Task: estimate the r2SCAN result for ordered Zr₆Al₀.₅Ga₀.₅O (R3̄, No. 148) (+1.5% equibiaxial strain in (0001), other strain components zero).
Answer: mean distance to the nearest neighbour 2.392 Å, shortest distance from O to its first shell of neighbours 2.288 Å and longest distance from O to its first shell of neighbours 2.292 Å

Task: estimate the r2SCAN result for PtMoO₄ (P2/c, No. 13) (at the lattice parameters of NiMoO₄).
Answer: mean distance to the nearest neighbour 1.960 Å and mean distance from the Pt site to its 6 nearest neighbours 2.000 Å

Task: estimate the r2SCAN result for Mg₄SnSe₅ (R3̄m, No. 166) (strained +1.12% in shear between [0001] and [112̄0]).
Answer: mean distance to the nearest neighbour 2.759 Å, shortest distance from Sn to its first shell of neighbours 2.973 Å and longest distance from Sn to its first shell of neighbours 2.996 Å

Task: estimate the rev-vdW-DF2 result for CrPS₃ (C2/m, No. 12) (at the lattice parameters of CrPSe₃).
Answer: mean distance to the nearest neighbour 2.290 Å and mean distance from the S site to its 3 nearest neighbours 2.391 Å